We ran r2SCAN on an In atom (bonded to 5 O; 3.71 Å from the defect) at interstitial H (charge +1; as a hydroxyl; nearest metals Zn at 2.5 Å, Ga at 2.6 Å, In at 2.6 Å, Zn at 2.9 Å and In at 3.1 Å) in amorphous InGaZnO4 (cooled at 270 K/ps) (remark: such values missed their lab check, which had only other elements; a learned potential made the glass) and found that its C_Q(¹¹⁵In) is 221 MHz and its η (EFG) is 0.62.

We ran r²SCAN+rVV10 on the reaction [C2H3O2]* + Ru(C6H6)(chd) → [C2H3O2]Ru(C6H6)* + chd (Ru(C6H6)(chd) = (benzene)(1,3-cyclohexadiene)ruthenium) at a full inhibitor layer of acetic acid (bound by AcOH + OH* → C2H3O2* + H2O; 0.7 per nm²) on methylated a-SiO2 representing SiOCH, with surface densities of 2.8 nm⁻² for Si-CH3 and 1.4 nm⁻² for OH (A = 1.45 nm² per cell) (remark: not checked against measurements; one patch of a glass that a learned potential made; the separated products may be too high; the slab may have a lower form) and found that its ΔE, separated reactants → separated products is 3.33 eV.

When S on O's site in monoclinic HfO2 (P21/c) (on the O site with 3 Hf neighbours at a mean 2.08 Å, net spin 0 μB at charge 0 and 1 μB at charge -1) is calculated with HSE06, the (0/-1) CTL above the VBM is 5.59 eV and the (0/-1) CTL below the CBM is 0.13 eV.

When N2H4* + O* → NH2NH* + OH* over Ru(0001) at an O precoverage of 5.9 per nm² (in-plane cell area 1.02 nm²) is calculated with RPBE//rev-vdW-DF2 (remark: a lower minimum lies just before the saddle), the transition-state energy relative to the separately adsorbed reactants is 0.43 eV.